formula, space group, system, theory, remark, result
Ta2C, P-3m1, "interstitial N, most stable site, N next to 6 Ta and 2 C, N taken from NH3 with release of H2", RPBE on rescaled r2SCAN geometries, not checked against measurements, solution energy (without zero-point energy) 0.16 eV; solution energy (with zero-point energy from r2SCAN) -0.24 eV
monoclinic HfO₂, "P2₁/c, no. 14", "complex of interstitial fluorine and substitutional niobium on the hafnium site, charge -2, spin 1, about C1 symmetry, nucleus: Hf with 7 O at 2.03 to 2.35 Å and 1 F at 2.27 Å, 3.38 Å from the atom with the most spin", PBEsol on HSE06 geometries, -, net spin on the atom (in its Voronoi cell) 0.011 electrons
the aqueous reaction H2O + Hf(OH)3(NH2) → NH3 + Hf(OH)4, -, "undissociated molecules at 1 mol/L in pure water, no explicit solvent", ωB97M-V/SMD//B3LYP-D4, checked against only a few measurements, Gibbs energy of reaction at 25 °C -71.0 kJ/mol; electronic energy of reaction -62.8 kJ/mol
bixbyite In2O3, Ia-3, "Ru on In's site, charge +1, spin 1, on the In site with 6 O at a mean 2.18 Å, about Ci symmetry", HSE06, -, net spin on all the In atoms 0.04 electrons; net spin on all the O atoms 0.33 electrons; net spin on all the Ru atoms 1.63 electrons
In-Ga-O in the amorphous phase (In:Ga at. ratio 2:1), -, "O atom (bonded to 2 In and 1 Ga at 1.82 to 2.06 Å), quenched structure 7, no defects", r²SCAN, such values missed their lab check; a learned potential made the glass, quadrupole coupling C_Q of ¹⁷O 4.80 MHz; field-gradient asymmetry η 0.39
Ga-Zn-O in the amorphous phase (Ga:Zn at. ratio 1:1), -, "Zn atom (bonded to 4 O; 3.07 Å from the defect) at an O vacancy (charge 0; the missing O was bonded to 2 Ga and 1 Zn; nearest metals Ga at 1.4 Å, Zn at 1.8 Å, Ga at 2.0 Å, Zn at 3.1 Å and Zn at 3.2 Å)", LAK on r2SCAN geometries, such values missed their lab check; a learned potential made the glass, quadrupole coupling C_Q of ⁶⁷Zn 21.5 MHz
gas-phase dissociative ionization e⁻ + HfCl3(NMe2) → HfCl3 + NMe2⁺ (rearranged) + 2 e⁻, -, -, B2GP-PLYP-D3(BJ)//ωB97X-D3(BJ), not checked against measurements, thermochemical threshold energy at 0 K 10.06 eV
a-InGaZnO (In:Ga:Zn = 2:3:1), -, "O atom (bonded to 1 In and 2 Ga; to 2 In and 2 Ga without the defect; 2.80 Å from the defect) at an O vacancy with one H 2.9 Å away (charge -1; as H on metal; the missing O was bonded to 2 In and 2 Ga; the metals nearest to the vacant site are Zn at 0.9 Å, In at 2.2 Å, In at 2.4 Å, Ga at 2.6 Å and Zn at 3.4 Å)", r²SCAN, "not checked against measurements; a learned potential made the glass; metals trap two of the electrons, and in HSE06 such forms are almost never as stable as charge +1; without the cell's charged background, about 0.2 eV higher per unit of positive charge; with the core hole its sign may differ", initial-state O 1s binding-energy shift (relative to its element's mean in the defect-free film) -0.14 eV; initial-state O 1s binding-energy shift (relative to the same atom without the defect) -0.12 eV